| formula | space group | system | theory | average nearest-neighbour interatomic distance [Å] | average Ni-site bond length (12 nearest neighbors) [Å] |
|---|---|---|---|---|---|
| TaNi3 | I4/mmm, tetragonal | lattice parameters set to TaPd3 values | GGA-PBEsol | 2.739 | 2.764 |